According to r2SCAN on r2SCAN+rVV10 geometries, a surface O atom (bonded to Si, and to Ru of the adsorbate; 1.1 Å below the adsorbate-free surface's top heavy atom; one of 2 alike) beside the adsorbed product of the step O-H* + O-Ru(EtCp)* → (O)2Ru* + EtCpH (earlier: Ru(EtCp)(dmpd) binds at O-H and loses dmpd as Hdmpd; dmpd = 2,4-dimethylpentadienyl) on amorphous SiO2 bearing 4.1 OH groups per square nanometer (coverage 0.69 per nm²) (remark: one small patch, and a learned potential made the glass; the surface is metastable, as it has a lower form; the product may have lower forms) has a Bader charge of O (ground state) of -1.36 e, a Bader charge of O (with the core hole, counting its charge) of -0.80 e, a local spin moment of O (ground state) of 0.14 μB and a local spin moment of O (with the core hole) of 0.04 μB.

According to r²SCAN, the Ba-Cu pair (Ba_Hf–Cu_i) in monoclinic hafnium oxide (charge -3) has a Bader charge of O (one atom 4.2 Å from the defect's centre) of -1.31 e.

According to r²SCAN, a vacancy of O next to interstitial H in ZrSiO4 [I41/amd] (charge +1, atom: O with 1 Si at 1.63 Å and 2 Zr at 2.04 to 2.29 Å, 4.2 Å from the defect) (remark: the H fills the vacancy) has a Bader charge of O (ground state) of -1.46 e and a change in the Bader charge of O (from the perfect crystal) of 0.02 e.

According to r²SCAN, Cu on Zn's site next to interstitial Li in wurtzite ZnO [P63mc] (charge 0) has a Bader charge of O (one atom 1.8 Å from the defect's centre) of -1.25 e, a Bader charge of O (mean over 2 atoms 2.1 Å from the defect's centre) of -1.31 e, a Bader charge of O (one atom 2.6 Å from the defect's centre) of -1.22 e, a Bader charge of O (one atom 3.0 Å from the defect's centre) of -1.32 e, a Bader charge of Zn (mean over 3 atoms 3.1 Å from the defect's centre) of 1.26 e and a Bader charge of Zn (mean over 2 atoms 3.3 Å from the defect's centre) of 1.25 e.